Calculated properties

1. Ge2 Ni1 Y1 [Cmcm], (100)-oriented surface, film thickness 8.1 Å: PBEsol mean density of states in a window of roughly ±0.2 eV centred on E$_{F}$ 0.570 states/eV per atom
2. Ge2 Mg1 Sc2 [P4/mbm]: PBEsol mean density of states in a window of roughly ±0.2 eV centred on E$_{F}$ 0.344 states/eV per atom, Hill-averaged shear modulus G$_{H}$ 65.90 GPa, E$_{VRH}$ 157.4 GPa, elastic modulus C$_{11}$ 157.2 GPa, elastic modulus C$_{12}$ 49.46 GPa, elastic modulus C$_{13}$ 54.71 GPa
3. VAu8 [I4/mmm], (110) surface, 12.3 Å film: PBEsol (remark: not the ground state) mean density of states in a window of roughly ±0.2 eV centred on E$_{F}$ 0.706 states/eV per atom, degree of spin polarisation around E$_{F}$ 46.42 %, largest single-site spin moment (m$_{max}$) 2.263 μB
4. Ni5 Pt3 [R3m]: PBEsol mean density of states in a window of roughly ±0.2 eV centred on E$_{F}$ 1.593 states/eV per atom, degree of spin polarisation around E$_{F}$ -67.71 %, largest single-site spin moment (m$_{max}$) 0.798 μB
5. Ir1 Ru1 Sc1 Zr1 [F$\bar{4}$3m], (110)-oriented surface, film thickness 11.4 Å: OFR2 mean density of states in a window of roughly ±0.2 eV centred on E$_{F}$ 0.714 states/eV per atom
6. Co4 Mn1 Ni8 [C2/m], (100)-oriented surface, film thickness 3.9 Å: HSE06 mean density of states in a window of roughly ±0.2 eV centred on E$_{F}$ 0.260 states/eV per atom, degree of spin polarisation around E$_{F}$ -7.75 %, largest single-site spin moment (m$_{max}$) 3.931 μB
7. PuRh3 [Pm-3m], (111) surface, 11.4 Å film: HISS mean density of states in a window of roughly ±0.2 eV centred on E$_{F}$ 1.011 states/eV per atom
8. Pd3Te2, (010) film, about 11 Å thick, with Se for the outermost Te: HSE03 mean density of states in a window of roughly ±0.2 eV centred on E$_{F}$ 0.519 states/eV per atom
9. YIr2B2 [Fddd], (010) surface, 9.2 Å film: r²SCAN mean density of states in a window of roughly ±0.2 eV centred on E$_{F}$ 0.396 states/eV per atom
10. Nb1 S10 Sn2 Ti2 [C2/m], two-dimensional crystal, 2-layer slab: r2SCAN+SOC (remark: doubtful: the cells may differ in a second way, such as a distortion that only some of them made, so their differences needn't come from the stated change) mean density of states in a window of roughly ±0.2 eV centred on E$_{F}$ 0.158 states/eV per atom
11. Al1 Sc2 Zn1 [P4/mmm], (110)-oriented surface, film thickness 9.3 Å: r²SCAN mean density of states in a window of roughly ±0.2 eV centred on E$_{F}$ 0.810 states/eV per atom
12. Ag3 In1 [I4/mmm], (100)-oriented surface, film thickness 4.2 Å: LDA (remark: doubtful) mean density of states in a window of roughly ±0.2 eV centred on E$_{F}$ 0.304 states/eV per atom
13. TaNb2C2 [R-3m], (11-20) surface, 6.3 Å film: rev-vdW-DF2 mean density of states in a window of roughly ±0.2 eV centred on E$_{F}$ 0.733 states/eV per atom
14. ordered Nb$_{2}$W$_{0.5}$Mo$_{2.5}$ [P4/mmm]: vdW-DF3-opt2 mean density of states in a window of roughly ±0.2 eV centred on E$_{F}$ 0.606 states/eV per atom
15. Sn4BiTe5 [I4/m], (110) surface, 14.1 Å film: HSE06 (remark: doubtful) mean density of states in a window of roughly ±0.2 eV centred on E$_{F}$ 0.377 states/eV per atom
16. Al2 Au1 Mg8 [Immm], (001)-oriented surface, film thickness 7.1 Å: PBEsol (remark: doubtful) mean density of states in a window of roughly ±0.2 eV centred on E$_{F}$ 0.581 states/eV per atom
17. Ni1 Si3 Sr1 [I4mm], (100)-oriented surface, film thickness 10.4 Å: HSE06 mean density of states in a window of roughly ±0.2 eV centred on E$_{F}$ 0.333 states/eV per atom
18. Cr1 Pt5 [P4/mmm], (101)-oriented surface, film thickness 10.6 Å: r²SCAN mean density of states in a window of roughly ±0.2 eV centred on E$_{F}$ 1.125 states/eV per atom, degree of spin polarisation around E$_{F}$ 28.86 %, largest single-site spin moment (m$_{max}$) 3.321 μB
19. ThSi2-type uranium disilicide: r²SCAN mean density of states in a window of roughly ±0.2 eV centred on E$_{F}$ 1.504 states/eV per atom
20. Ba2Pd6AlSb [R-3m], (11-20) surface, 10.3 Å film: optB88-vdW (remark: doubtful: the cell's symmetry or starting geometry may have kept it from a lower structure) mean density of states in a window of roughly ±0.2 eV centred on E$_{F}$ 0.567 states/eV per atom
21. Mg2 Pd2 Sc1 [P$\bar{3}$m1], (10$\bar{1}$0)-oriented surface, film thickness 11.7 Å: TM mean density of states in a window of roughly ±0.2 eV centred on E$_{F}$ 0.489 states/eV per atom
22. Pt1 Sc6 Se2 [P$\bar{6}$2m], (10$\bar{1}$0)-oriented surface, film thickness 19.4 Å: HSE12s mean density of states in a window of roughly ±0.2 eV centred on E$_{F}$ 0.807 states/eV per atom
23. Cu1 Ni2 Zr1 [I4/mmm], (100)-oriented surface, film thickness 7.6 Å: BEEF-vdW mean density of states in a window of roughly ±0.2 eV centred on E$_{F}$ 0.883 states/eV per atom
24. Ag1 Bi1 Sn1 [R$\bar{3}$m]: PBEsol mean density of states in a window of roughly ±0.2 eV centred on E$_{F}$ 0.308 states/eV per atom, Hill-averaged shear modulus G$_{H}$ 14.73 GPa, E$_{VRH}$ 39.74 GPa, elastic modulus C$_{11}$ 58.55 GPa, elastic modulus C$_{12}$ 35.79 GPa, elastic modulus C$_{13}$ 35.33 GPa